DFT results

ωB97X-D3(BJ) run on gaseous Rh(CO)(PF3), name: carbonyl(trifluorophosphine)rhodium finished: Hirshfeld partial charge on rhodium = 0.13 e, sum of Hirshfeld atomic charges over the CO ligand = -0.09 e, sum of Hirshfeld atomic charges over the PF₃ ligand = -0.04 e, unpaired spin population on rhodium from Hirshfeld analysis = 0.74, Hirshfeld spin density on the CO ligand = 0.12, Hirshfeld spin population on the trifluorophosphine ligand = 0.13
ωB97X-D3(BJ) run on gaseous RhCp(py)⁻, doublet, rearranged, anion of: (cyclopentadienyl)(pyridine)rhodium finished: Hirshfeld partial charge on rhodium = 0.23 e, unpaired spin population on rhodium from Hirshfeld analysis = 0.78
ωB97X-D3(BJ) run on gaseous Rh(thd)(CO), name: carbonyl(2,2,6,6-tetramethyl-3,5-heptanedionato)rhodium finished: Hirshfeld partial charge on rhodium = 0.26 e, Hirshfeld charge on the 2,2,6,6-tetramethyl-3,5-heptanedionato ligand = -0.18 e, sum of Hirshfeld atomic charges over the CO ligand = -0.08 e
ωB97X-D3(BJ) run on gaseous RhH(PF3)2⁻, doublet, anion of: hydridobis(trifluorophosphine)rhodium finished: Hirshfeld partial charge on rhodium = -0.15 e, Hirshfeld partial charge on hydrogen = -0.16 e, Hirshfeld charge on each trifluorophosphine ligand = -0.34 e, unpaired spin population on rhodium from Hirshfeld analysis = 0.63, unpaired spin population on hydrogen from Hirshfeld analysis = 0.11, Hirshfeld spin population on each trifluorophosphine ligand = 0.13
ωB97X-D3(BJ) run on gaseous Rh(CO)2, name: dicarbonylrhodium finished: Hirshfeld partial charge on rhodium = 0.18 e, Hirshfeld charge on each CO ligand = -0.09 e, unpaired spin population on rhodium from Hirshfeld analysis = 0.75, Hirshfeld spin per CO = 0.13
ωB97X-D3(BJ) run on gaseous RhFCl⁻, triplet, anion of: chlorofluororhodium finished: Hirshfeld partial charge on rhodium = -0.04 e, Hirshfeld partial charge on fluorine = -0.47 e, Hirshfeld partial charge on chlorine = -0.49 e, unpaired spin population on rhodium from Hirshfeld analysis = 1.80, unpaired spin population on fluorine from Hirshfeld analysis = 0.10, unpaired spin population on chlorine from Hirshfeld analysis = 0.11
ωB97X-D3(BJ) run on gaseous RhCp(NMe3)⁺, doublet, cation of: (cyclopentadienyl)(trimethylamine)rhodium finished: Hirshfeld partial charge on rhodium = 0.42 e, Cp ligand charge (Hirshfeld) = 0.19 e, Hirshfeld charge on the trimethylamine ligand = 0.38 e, unpaired spin population on rhodium from Hirshfeld analysis = 0.70, Hirshfeld spin density on the cyclopentadienyl ligand = 0.26, Hirshfeld spin population on the trimethylamine ligand = 0.04
ωB97X-D3(BJ) run on gaseous Rh(SiH3)(CO)⁺, doublet, cation of: carbonyl(silyl)rhodium finished: Hirshfeld partial charge on rhodium = 0.48 e, total charge of the silyl moiety in the Hirshfeld scheme = 0.38 e, sum of Hirshfeld atomic charges over the CO ligand = 0.14 e, unpaired spin population on rhodium from Hirshfeld analysis = 0.98, spin population on the SiH3 fragment from Hirshfeld analysis = 0.00, Hirshfeld spin density on the CO ligand = 0.02
ωB97X-D3(BJ) run on gaseous Rh(EtCp)(CO), name: carbonyl(ethylcyclopentadienyl)rhodium (remark: a ground state's spin is unsure) finished: Hirshfeld partial charge on rhodium = 0.21 e, Hirshfeld partial charge on the C5H4Et ligand = -0.08 e, sum of Hirshfeld atomic charges over the CO ligand = -0.13 e
ωB97X-D3(BJ) run on gaseous Rh(CO)3⁻, singlet, anion of: tricarbonylrhodium finished: Hirshfeld partial charge on rhodium = -0.09 e, Hirshfeld charge on each CO ligand = -0.30 e
ωB97X-D3(BJ) run on gaseous Rh(allyl)(CO)2, name: (allyl)dicarbonylrhodium finished: Hirshfeld partial charge on rhodium = 0.16 e, Hirshfeld partial charge on the allyl moiety = -0.06 e, Hirshfeld charge on each CO ligand = -0.05 e
ωB97X-D3(BJ) run on gaseous Rh(PMe3)⁻, singlet, anion of: (trimethylphosphine)rhodium (remark: more diffuse functions might bind the anion more; the ion is at best metastable) finished: Hirshfeld partial charge on rhodium = -0.67 e, Hirshfeld charge on the trimethylphosphine ligand = -0.33 e
ωB97X-D3(BJ) run on gaseous RhI⁻, doublet, anion of: rhodium monoiodide finished: Hirshfeld partial charge on rhodium = -0.44 e, Hirshfeld partial charge on iodine = -0.56 e, unpaired spin population on rhodium from Hirshfeld analysis = 0.99, unpaired spin population on iodine from Hirshfeld analysis = 0.01
ωB97X-D3(BJ) run on gaseous Rh(Me-amd)(cod)⁺, doublet, cation of: (1,5-cyclooctadiene)(N,N'-dimethylacetamidinato)rhodium finished: Hirshfeld partial charge on rhodium = 0.48 e, Hirshfeld charge on the N,N'-dimethylacetamidinato ligand = 0.18 e, Hirshfeld charge on the 1,5-cyclooctadiene ligand = 0.33 e, unpaired spin population on rhodium from Hirshfeld analysis = 0.69, Hirshfeld spin population on the N,N'-dimethylacetamidinato ligand = 0.29, Hirshfeld spin population on the 1,5-cyclooctadiene ligand = 0.02
ωB97X-D3(BJ) run on gaseous RhH(OAc)2⁻, doublet, anion of: bis(acetato)hydridorhodium finished: Hirshfeld partial charge on rhodium = 0.27 e, Hirshfeld partial charge on the terminal hydrogen bound to the central rhodium = -0.14 e, least positive Hirshfeld charge on one acetato ligand = -0.58 e, most positive Hirshfeld charge on one acetato ligand = -0.55 e, unpaired spin population on rhodium from Hirshfeld analysis = 0.94, Hirshfeld spin on the terminal H bound directly to the central Rh = 0.00
ωB97X-D3(BJ) run on gaseous RhMe(CO)3⁺, doublet, cation of: tricarbonyl(methyl)rhodium finished: Hirshfeld partial charge on rhodium = 0.51 e, charge on the methyl ligand from Hirshfeld population analysis = -0.03 e, min. signed Hirshfeld charge on one CO ligand = 0.15 e, maximum Hirshfeld partial charge among the CO ligands = 0.18 e, unpaired spin population on rhodium from Hirshfeld analysis = 0.95, Hirshfeld spin population ρs(CH₃) = 0.02
ωB97X-D3(BJ) run on gaseous RhCp(C2H4)(CO)⁺, doublet, cation of: carbonyl(cyclopentadienyl)(ethylene)rhodium finished: Hirshfeld partial charge on rhodium = 0.41 e, Cp ligand charge (Hirshfeld) = 0.31 e, q_Hirshfeld(C2H4) = 0.17 e, sum of Hirshfeld atomic charges over the CO ligand = 0.11 e, unpaired spin population on rhodium from Hirshfeld analysis = 0.58, Hirshfeld spin density on the cyclopentadienyl ligand = 0.29
ωB97X-D3(BJ) run on gaseous RhS2, name: rhodium disulfide (remark: a ground state's spin is unsure; a species has a lower, rearranged form) finished: Hirshfeld partial charge on rhodium = 0.31 e, net charge on each S atom from Hirshfeld population analysis = -0.16 e, unpaired spin population on rhodium from Hirshfeld analysis = 1.33, integrated spin density on each S atom (Hirshfeld partitioning) = 0.83
ωB97X-D3(BJ) run on gaseous RhCp(CO)(NCMe)⁺, doublet, cation of: (acetonitrile)(carbonyl)(cyclopentadienyl)rhodium finished: Hirshfeld partial charge on rhodium = 0.39 e, Cp ligand charge (Hirshfeld) = 0.26 e, sum of Hirshfeld atomic charges over the CO ligand = 0.09 e, Hirshfeld charge on the acetonitrile ligand = 0.26 e, unpaired spin population on rhodium from Hirshfeld analysis = 0.60, Hirshfeld spin density on the cyclopentadienyl ligand = 0.30
ωB97X-D3(BJ) run on gaseous Rh(EtCp)2, name: bis(ethylcyclopentadienyl)rhodium finished: Hirshfeld partial charge on rhodium = 0.31 e, Hirshfeld charge on each ethylcyclopentadienyl ligand = -0.15 e, unpaired spin population on rhodium from Hirshfeld analysis = 0.63, Hirshfeld spin population on each ethylcyclopentadienyl ligand = 0.18
ωB97X-D3(BJ) run on gaseous RhOF⁺, doublet, cation of: fluorooxorhodium finished: Hirshfeld partial charge on rhodium = 1.18 e, Hirshfeld partial charge on oxygen = -0.02 e, Hirshfeld partial charge on fluorine = -0.16 e, unpaired spin population on rhodium from Hirshfeld analysis = 0.46, unpaired spin population on oxygen from Hirshfeld analysis = 0.52, unpaired spin population on fluorine from Hirshfeld analysis = 0.03
ωB97X-D3(BJ) run on gaseous RhMe3⁺, doublet, cation of: trimethylrhodium finished: Hirshfeld partial charge on rhodium = 0.70 e, charge per CH3 ligand (Hirshfeld) = 0.10 e, unpaired spin population on rhodium from Hirshfeld analysis = 0.92, Hirshfeld spin population per CH3 ligand = 0.03
ωB97X-D3(BJ) run on gaseous Rh(C5Me5)(CO), name: carbonyl(pentamethylcyclopentadienyl)rhodium (remark: a ground state's spin is unsure) finished: Hirshfeld partial charge on rhodium = 0.20 e, Hirshfeld charge on the pentamethylcyclopentadienyl ligand = -0.03 e, sum of Hirshfeld atomic charges over the CO ligand = -0.16 e
ωB97X-D3(BJ) run on gaseous Rh(hfac)(C2H4)2, name: bis(ethylene)(hexafluoroacetylacetonato)rhodium finished: Hirshfeld partial charge on rhodium = 0.36 e, Hirshfeld charge on the hexafluoroacetylacetonato ligand = -0.32 e, Hirshfeld charge on each ethylene ligand = -0.02 e
ωB97X-D3(BJ) run on gaseous Rh(MeCp)(C2H4)2⁺, doublet, cation of: bis(ethylene)(methylcyclopentadienyl)rhodium finished: Hirshfeld partial charge on rhodium = 0.42 e, net charge on the methylcyclopentadienyl ligand from Hirshfeld population analysis = 0.31 e, least positive Hirshfeld charge on one ethylene ligand = 0.12 e, most positive Hirshfeld charge on one ethylene ligand = 0.15 e, unpaired spin population on rhodium from Hirshfeld analysis = 0.54, Hirshfeld spin population on the MeCp ligand = 0.29
ωB97X-D3(BJ) run on gaseous Rh(NH3)⁻, triplet, anion of: amminerhodium (remark: more diffuse functions might bind the anion more; the ion is at best metastable) finished: Hirshfeld partial charge on rhodium = -0.95 e, partial charge carried by the NH₃ ligand in the Hirshfeld scheme = -0.05 e, unpaired spin population on rhodium from Hirshfeld analysis = 1.92, Hirshfeld spin population on the NH3 ligand = 0.08
ωB97X-D3(BJ) run on gaseous Rh(EtCp)(cod), name: (1,5-cyclooctadiene)(ethylcyclopentadienyl)rhodium finished: Hirshfeld partial charge on rhodium = 0.35 e, Hirshfeld partial charge on the C5H4Et ligand = -0.12 e, Hirshfeld charge on the 1,5-cyclooctadiene ligand = -0.23 e
ωB97X-D3(BJ) run on gaseous Rh(hfac)(C2H4)2⁺, doublet, cation of: bis(ethylene)(hexafluoroacetylacetonato)rhodium finished: Hirshfeld partial charge on rhodium = 0.62 e, Hirshfeld charge on the hexafluoroacetylacetonato ligand = -0.08 e, Hirshfeld charge on each ethylene ligand = 0.23 e, unpaired spin population on rhodium from Hirshfeld analysis = 0.96, Hirshfeld spin population on the hexafluoroacetylacetonato ligand = 0.03, Hirshfeld spin population on each ethylene ligand = 0.00
ωB97X-D3(BJ) run on gaseous RhH(PF3), name: hydrido(trifluorophosphine)rhodium finished: Hirshfeld partial charge on rhodium = 0.12 e, Hirshfeld partial charge on hydrogen = -0.07 e, sum of Hirshfeld atomic charges over the PF₃ ligand = -0.05 e
ωB97X-D3(BJ) run on gaseous RhH(OAc)2, name: bis(acetato)hydridorhodium finished: Hirshfeld partial charge on rhodium = 0.48 e, Hirshfeld partial charge on the terminal hydrogen bound to the central rhodium = -0.01 e, Hirshfeld charge on each acetato ligand = -0.23 e
ωB97X-D3(BJ) run on gaseous RhCl(PF3)⁺, doublet, cation of: chloro(trifluorophosphine)rhodium finished: Hirshfeld partial charge on rhodium = 0.66 e, Hirshfeld partial charge on chlorine = -0.07 e, sum of Hirshfeld atomic charges over the PF₃ ligand = 0.42 e, unpaired spin population on rhodium from Hirshfeld analysis = 0.98, unpaired spin population on chlorine from Hirshfeld analysis = -0.01, Hirshfeld spin population on the trifluorophosphine ligand = 0.02
ωB97X-D3(BJ) run on gaseous RhOF, name: fluorooxorhodium finished: Hirshfeld partial charge on rhodium = 0.72 e, Hirshfeld partial charge on oxygen = -0.32 e, Hirshfeld partial charge on fluorine = -0.40 e, unpaired spin population on rhodium from Hirshfeld analysis = 1.09, unpaired spin population on oxygen from Hirshfeld analysis = 0.79, unpaired spin population on fluorine from Hirshfeld analysis = 0.13